Calculated properties

* Y2Ag2Mg3 [C2/m, no. 12]: DFT-PBEsol E_form -0.25 eV atom⁻¹
* Mg3Y3CuGe2 [P-62m, no. 189]: DFT-HSE06 (remark: doubtful: it includes the strain energy of another functional's geometry) E_form -0.66 eV atom⁻¹
* ordered Hg0.6Zn0.4Te [R3m, no. 160]: N12 (remark: doubtful: it includes the strain energy of another functional's geometry) E_form -0.23 eV atom⁻¹
* Ba4Ta2O9 [P63/m]: r2SCAN+rVV10 E_form -3.28 eV atom⁻¹
* AuCuGa2O4 [P-6m2, no. 187]: DFT-r2SCAN E_form -1.42 eV atom⁻¹
* Be2Si2PAs3 [C2]: WC E_form -0.25 eV atom⁻¹
* Y2Cu2Ga [Immm, no. 71]: BEEF-vdW (remark: doubtful: it includes the strain energy of another functional's geometry) E_form -0.39 eV atom⁻¹
* HfZr2TiTe8 [P2/m]: r2SCAN+SOC (remark: doubtful: it includes the strain energy of another functional's geometry) E_form -0.97 eV atom⁻¹
* Ca4Zn3In [I4/mmm]: r2SCAN+D3(BJ)-ATM E_form -0.32 eV atom⁻¹
* CoCu2Al [C2/m, no. 12]: r2SCAN+rVV10 (remark: doubtful: it includes the strain energy of another functional's geometry) E_form -0.09 eV atom⁻¹
* SrPt4Sb4P2 [Cc, no. 9]: DFT-r2SCAN E_form -0.73 eV atom⁻¹
* Hf3PtS8 [P2/m]: rVV10 E_form -1.35 eV atom⁻¹
* PtPdAgGa [P4mm, no. 99]: DFT-r2SCAN E_form -0.45 eV atom⁻¹
* CaLaInGa [F-43m, no. 216]: MACE-MPA-0 (machine-learned potential) E_form -0.51 eV atom⁻¹
* TeSe3O8 [C2]: MACE-MPA-0 (machine-learned potential) E_form -0.93 eV atom⁻¹
* ordered ZrSe0.75Te1.25 [Pm, no. 6], sheet, 1 layer: HSE06+D3(BJ) (remark: doubtful: it includes the strain energy of another functional's geometry) E_form -1.03 eV atom⁻¹
* Hf2Zr4Sn2Ge [Amm2, no. 38]: DFT-PBEsol E_form -0.64 eV atom⁻¹
* ordered NbSe0.25S1.75 [P3m1, no. 156]: r2SCAN-L (remark: doubtful: it includes the strain energy of another functional's geometry) E_form -1.13 eV atom⁻¹
* ZrTeSe4 [C2/m, no. 12], sheet, 1 layer: r2SCAN+D3(BJ) E_form -0.68 eV atom⁻¹
* RhCuSe4 [P2/m, no. 10]: DFT-r2SCAN E_form -0.34 eV atom⁻¹
* NbTi2Se6 [C2/m]: SevenNet-0 (machine-learned potential) (remark: doubtful: it includes the strain energy of another functional's geometry) E_form -1.02 eV atom⁻¹
* YRu4As12 [Im-3, no. 204]: TPSS (remark: doubtful: it includes the strain energy of another functional's geometry) E_form -0.40 eV atom⁻¹
* BaIn2Po4 [I422, no. 97]: DFT-PBEsol E_form -0.56 eV atom⁻¹
* CoRhSb4 [Pc]: optPBE-vdW (remark: doubtful: it includes the strain energy of another functional's geometry) E_form -0.25 eV atom⁻¹